Calculated properties

| formula | system | functional | remark | initial-state contribution to the O 1s binding energy shift from the average over O atoms in the defect-free film [eV] | O 1s binding energy shift without final-state effects, relative to the same atom in the absence of the defect [eV] |
|---|---|---|---|---|---|
| amorphous InZnO_x (In/Zn = 2/1) | O atom (bonded to 3 In and 1 Zn; 3.57 Å from the defect) (the lower in shift of 2 such) at an O vacancy (charge +2; the missing O was bonded to 3 In; nearest metals In at 2.0 Å, In at 2.5 Å, In at 3.4 Å, In at 3.5 Å and In at 3.7 Å) | r2SCAN | not checked against measurements; a learned potential made the glass; without the cell's charged background, about 0.2 eV higher per unit of positive charge; with the core hole its sign may differ | -0.02 | 0.24 |